Calculated properties

dimethylaminotrimethylsilane (DMATMS) inhibitor on uncovered Cu(110), coverage 0.93 per nm², intact by r2SCAN+rVV10 → shortest N-Cu bond length between adsorbate and surface 2.15 angstrom, largest adsorption-induced change in Si-N bond length 0.070 angstrom, largest adsorption-induced change in C-N bond length 0.031 angstrom, largest adsorption-induced change in Si-C bond length -0.011 angstrom
O vacancy near the amorphous Al$_{2}$O$_{3}$/β-Ga$_{2}$O$_{3}$($\bar{2}$01) interface, 6.0 Å into the β-Ga2O3 from interface 1 by TASK (remark: one site in one model; shallow levels aren't counted) → equilibrium charge state for E$_{F}$ at E$_{V}$ of β-Ga$_{2}$O$_{3}$ 2 e, stable charge state q for E$_{F}$ at conduction-band minimum of β-Ga$_{2}$O$_{3}$ 0.00 e
Si-N bond breaking in silicon nitride (modeled by the cluster Si(NHSiH$_{3}$)(NH$_{2}$)$_{2}$-NH$_{2}$) by an aqueous etchant of HF plus H$_{3}$PO$_{4}$, 3 further explicit waters, etchant at 1 mol/L, its parts already together, associative path by PBE0-D3(BJ)/SMD//B3LYP-D4 (remark: this method missed its lab check; in ωB97M-V/SMD it lies below a neighboring minimum, so is no barrier from that side) → Gibbs free energy of TS3 (H transfer) relative to the separated reactants at 25 °C -89.4 kJ/mol
H-terminated Ge(100)-(2×1) (one H per dimer atom), N atom (in C8H24N4Ta; bonded to 2 C and Ta; N-C 1.45 Å, N-Ta 1.95 Å) of the adsorbed product of the step Ge-H* + Ta(NMe2)5 → Ge-Ta(NMe2)4* + HNMe2, coverage 0.78 per nm² by r2SCAN on r2SCAN+rVV10 geometries (remark: the product may have lower forms; less sure, as electrons probably drifted into a level that the hole pulls down) → q$_{Bader}$(N) with the core hole (hole charge included) -1.18 e, core-hole-induced increase in the adsorbate's Bader electron count (overestimates CT) 0.21